Formula; Symmetry; Functional; Remark; net magnetization [Bohr magnetons per atom]
PbO; P4/nmm; r2SCAN meta-GGA; -; 0.00
NiPtGe₂; P2₁/m; r2SCAN meta-GGA; -; 0.00
Ga₂GeO₅; P-1; r2SCAN+rVV10; -; 0.00
Li₂HgSnSe₄; I-42m; r2SCAN+rVV10; -; 0.00
HfP₂; Pnma; r2SCAN meta-GGA; -; 0.00
V4Mo3Al; R3m; r2SCAN meta-GGA; the magnetic order is undecided; 0.08
Sm₄Pt₃Zn; Pmm2; r2SCAN meta-GGA; 4f moments left out; 0.00
Na₂CoGaO₄; R-3m; HSE06 hybrid DFT; -; 0.00
YTi₄N₆; C2; r2SCAN meta-GGA; -; 0.00
Sb₁₀Se₃; R-3m; r2SCAN+rVV10; -; 0.00
Cu₂MgGeTe₄; I-42m; r2SCAN meta-GGA; -; 0.00
Y₂S₃; C2/m; r2SCAN meta-GGA; -; 0.00
gamma′-Cu₃Al; -; revTPSS; -; 0.00
AgIn3As2S2; P-4m2; r2SCAN meta-GGA; -; 0.00
LiZrGa; P4/nmm; r2SCAN meta-GGA; -; 0.00
Mn3Co8Si5; Pm-3m; r2SCAN meta-GGA; -; 1.06